HSE06 on r2SCAN+rVV10 geometries predicts that O-deficient orthorhombic Pca2_1 ZrO₂ with uncompensated vacancies on 1.56% of the O sites ((111) film strained +2% biaxially, Zr₃₂O₆₃ model cell, uniform switching in which each polar layer turns spacer and each spacer turns polar) (remark: not checked against measurements) has a ferroelectric switching barrier of 28.1 meV per formula unit.
PBEsol predicts that Lu-substituted polar orthorhombic ZrO₂ with Lu on 6.25% of cation sites and 1.56% of the O sites vacant to compensate it ((111) thin film, in-plane biaxial strain -2%, one Zr₃₀Lu₂O₆₃ quasirandom supercell, homogeneous ferroelectric switching along the polar/spacer layer-exchange path) (remark: not checked against measurements) has a ferroelectric switching barrier of 33.0 meV per formula unit, an energy offset of the reversed-polarization state from the starting state, without dopant migration of 18.1 meV per formula unit and a ferroelectric polarization Ps along c, half of the total reversal 2P_s of 53.7 μC/cm2.
PBEsol gives Y-substituted polar orthorhombic HfO₂ with Y on 12.5% of cation sites and 3.12% of the O sites vacant to compensate it ((001) film, +2% biaxial strain, Hf₂₈Y₄O₆₂ SQS cell, homogeneous polarization switching via Pbcm with O crossing the cation planes) (remark: not checked against measurements) a ferroelectric switching barrier of 183.2 meV per formula unit, an energy offset of the reversed-polarization state from the starting state, without dopant migration of 18.7 meV per formula unit and a ferroelectric polarization Ps along c, half of the total reversal 2P_s of 74.5 μC/cm2.
HSE06 on r2SCAN+rVV10 geometries predicts that polar orthorhombic (Pca21) Hf0.5Zr0.5O2 with Ga on 12.5% of the cation sites and compensating vacancies on 3.12% of the O sites ((001) film at +2% biaxial strain, one quasi-random Hf14Zr14Ga4O62 cell, uniform polarization reversal with oxygen crossing the cation planes, through Pbcm) (remark: not checked against measurements; the polar phase is strongly distorted; includes an atom's hop to another site) has a ferroelectric switching barrier of 204.0 meV per formula unit.
LDA gives polar orthorhombic (Pca21) Hf0.5Zr0.5O2 with C on 1.56% of the anion sites and compensating vacancies on 1.56% of the O sites (stress-free, one quasi-random Hf16Zr16CO62 cell, uniform polarization reversal with the polar and spacer layers swapping roles) (remark: not checked against measurements; the band's highest image may be no saddle) a ferroelectric switching barrier of 43.1 meV per formula unit.
PBEsol gives cation-codoped polar orthorhombic ZrO₂ containing Al (6.25% of cation sites) and W (3.12% of cation sites) (unstressed, one Zr₂₉Al₂WO₆₄ SQS, +P to −P along the lowest unconstrained path located, 32 f.u. switched) (remark: not checked against measurements) a ferroelectric switching barrier of 11.9 meV per formula unit.
r2SCAN+rVV10 gives polar orthorhombic (Pca21) Hf₀.₅Zr₀.₅O₂ ((011) layer, 0% biaxial strain, one quasi-random Hf₁₆Zr₁₆O₆₄ structure, lowest polarization-inversion path found with no constraint on the path, 32 formula units) (remark: not checked against measurements) a ferroelectric switching barrier of 56.4 meV per formula unit.
PBEsol predicts that wurtzite Al₀.₇₅Sc₀.₂₅N:Zr with 6.25% cation-site substitution and 2.08% of cation sites vacant for charge compensation ((0001) layer, +1% biaxial strain, one quasi-random Al₃₂Sc₁₂Zr₃N₄₈ structure, lowest polarization-inversion path found with no constraint on the path, 48 formula units) (remark: not checked against measurements) has a ferroelectric switching barrier of 41.8 meV per formula unit.
r²SCAN predicts that polar orthorhombic (Pca21) ZrO2 with Ca on 6.25% of the cation sites and Nb on 12.5% of the cation sites (stress-free, one quasi-random Zr26Nb4Ca2O64 cell, uniform polarization reversal through the tetragonal structure) (remark: not checked against measurements) has a ferroelectric switching barrier of 31.3 meV per formula unit, an energy offset of the reversed-polarization state from the starting state, without dopant migration of -14.1 meV per formula unit and a ferroelectric polarization Ps along c, half of the total reversal 2P_s of 49.4 μC/cm2.
HSE06 on r2SCAN+rVV10 geometries gives ZrO₂ in the polar orthorhombic Pca2_1 structure with Al replacing 6.25% and Si replacing 3.12% of the cations, charge-balanced by vacancies on 1.56% of the O sites (unstressed, one Zr₂₉Al₂SiO₆₃ SQS, +P to −P along the lowest unconstrained path located, 32 f.u. switched) (remark: not checked against measurements; the polar phase is strongly distorted) a ferroelectric switching barrier of 82.5 meV per formula unit.
r2SCAN+rVV10 gives Pca21 Hf₀.₅Zr₀.₅O₂ with Se replacing 6.25% of the anions (cell relaxed to zero stress, single Hf₁₆Zr₁₆O₆₀Se₄ SQS, all units switched together through Pbcm, oxygen penetrating the cation planes) (remark: not checked against measurements) a ferroelectric switching barrier of 55.6 meV per formula unit, an energy offset of the reversed-polarization state from the starting state, without dopant migration of 10.9 meV per formula unit and a ferroelectric polarization Ps along c, half of the total reversal 2P_s of 51.3 μC/cm2.
LDA gives Y-doped wurtzite AlN with Y on 8.33% of cation sites (uniform switching path through layered-hexagonal, (0001) film, ε_biax = +1%, one quasirandom Al₄₄Y₄N₄₈ cell) (remark: not checked against measurements) a ferroelectric switching barrier of 302.0 meV per formula unit and an energy offset of the reversed-polarization state from the starting state, without dopant migration of 0.4 meV per formula unit.